crystal, symmetry, system, method, remark, highest zone-center phonon frequency [cm-1]
cubic Li₃Ag, No. 225, under biaxial strain of +0.8% in the (001) plane, DFT (PBEsol), without LO-TO splitting, 366
monoclinic InCu₇O₄, No. 12, -, DFT (PBEsol), without LO-TO splitting, 655
L10 TiGa, No. 123, -, DFT (PBEsol), without LO-TO splitting, 272
rhombohedral Nb₂Cu₃Ag, No. 166, -, PET-OMat-S (machine-learned potential), without LO-TO splitting, 323